Sm2NBr2Cl (space group C2/m) was studied in r2SCAN+rVV10 (remark: 4f levels left out), where its calculated minimum vertical gap between the valence and conduction bands equals 2.65 eV.
CoCu2Br4 (space group I-42m) was studied in r2SCAN+U+rVV10, where its B0 equals 29 GPa.
Within r2SCAN+U+rVV10, CrCu2KCl8 (space group P-1) is found to have an electron effective mass along [10−1] of 4.5 mₑ.
C6H14N4 (space group C2/c) was studied in r²SCAN, where its electronic band gap at the r2SCAN level without SOC equals 3.35 eV.
Within r2SCAN+rVV10, Bi2ZnLa (space group I4/mmm) is found to have an interband imaginary permittivity ε″ at 0.5 eV of 39, an interband imaginary permittivity ε″ at 0.75 eV of 27, an interband imaginary permittivity ε″ at 1 eV of 30, an interband imaginary permittivity ε″ at 1.25 eV of 29, an interband imaginary permittivity ε″ at 1.5 eV of 23 and an interband imaginary permittivity ε″ at 2 eV of 24.
CaSrLi2I6 (space group R3) was studied in r2SCAN+rVV10, where its electric field gradient Vzz at Sr equals 0.93 ×10²¹ V/m², its ηQ(Sr) equals 0.00, its magnitude of the Sr quadrupole coupling constant equals 6.83 MHz, its max. NQR freq. (Sr) equals 1.14 MHz, its electric field gradient Vzz at Ca equals 0.25 ×10²¹ V/m² and its ηQ(Ca) equals 0.00.
Au5Si2Te7 (space group C2) was studied in r2SCAN+rVV10, where its Si–Te nearest-neighbor distance equals 2.54 Å and its Au–Te nearest-neighbor distance equals 2.67 Å.
Pd12Mn3V (space group P4/mmm) was studied in r2SCAN + spin-orbit coupling, where its magnetocrystalline anisotropy K equals 0.37 MJ/m³, its magnetic anisotropy ΔE equals 0.14 meV per magnetic atom, its magnetocrystalline anisotropy field μ₀H_A equals 1.4 T, its magnetic hardness parameter κ equals 1.05, its upper bound on (BH)_max equals 86 kJ/m³ and its spin contribution to the magnetization equals 0.66 T.
Within r2SCAN + spin-orbit coupling, Cd3GeSe2F6 (space group C2/m) is found to have a spin splitting of the valence band of 0.00 meV, a valence-band spin-splitting coefficient α of 0.00 eV Å, a conduction-band spin splitting of 0.00 meV and a conduction-band spin-splitting coefficient α of 0.00 eV Å.
Within HSE06, NiSr2Sb2 (space group C2/m) is found to have a calculated Eg (with SOC) of 0.00 eV.
PtFr3O4 (space group I4/mmm) was studied in r²SCAN, where its distance to the convex hull equals 0.0 meV per atom, its density equals 7.85 g/cm^3 and its ΔHf (incl. SOC) equals -1.150 eV atom⁻¹.
Within r²SCAN, Ti5C4N (space group R-3m) is found to have an elastic stiffness constant C11 of 544 GPa, an elastic stiffness constant C12 of 130 GPa, an elastic stiffness constant C13 of 134 GPa, an elastic stiffness constant C33 of 541 GPa, an elastic stiffness constant C44 of 205 GPa and an elastic stiffness constant C14 of -1.3 GPa.